Computed values

crystal  space group  method  volume [Å³ per atom]
CoILu  P-3m1  r²SCAN+rVV10  25.2
MgPt2Ti2  P4/mbm  DFT-r2SCAN  16.9
Al4Cu2LaNi  R-3m  DFT-r2SCAN  16.8
Ga5Ir3La2  Ibam  DFT-r2SCAN  18.9
Na2InUTe4  P2/m  r²SCAN+rVV10  31.4
Zr6Pt7Al16  Fm-3m  DFT-r2SCAN  16.2
Ca5GaAl2  I4/mcm  DFT-r2SCAN  30.5
Cl6LiPu  P-31m  r²SCAN+rVV10  26.8
AuBaInSn2  Imm2  DFT-r2SCAN  28.4
HoO2ScSe  P21/m  DFT-r2SCAN  16.9
Ac2BiNa3S6  C2/m  r²SCAN+rVV10  25.8
GdCuSnSe3  Cmcm  DFT-r2SCAN  24.2
Ag2MgSe4Ti  I-4  r²SCAN+rVV10  25.6
InScTe3Zn  P21/m  r²SCAN+rVV10  30.0
Si2Ta2Ti  P4/mbm  DFT-r2SCAN  15.3
Ba5InSe6  C2/m  r²SCAN+rVV10  34.5
La6Al2O  Fm-3m  DFT-r2SCAN  28.7
Ac5Al5Tl  P-6m2  DFT-r2SCAN  29.4
Cu4HfSn  F-43m  DFT-r2SCAN  14.6
Ca2Ni2Ge  C2/c  DFT-r2SCAN  18.9
CeH6NaRh  F-43m  DFT-r2SCAN  10.7
LaScY14  P4/mmm  DFT-r2SCAN  33.3
CuMnS4  P21/c  DFT-r2SCAN  17.1
GaI4U  C2/m  r²SCAN+rVV10  42.1